With optB88-vdW, we obtain for K2PdCdHgCl8 (Cm) (remark: doubtful: it includes the strain energy of another functional's geometry) a K2PdHg2Cl8–K2PdCd2Cl8 mixing energy (C2/m endmembers as reference) of 2.905 meV per atom.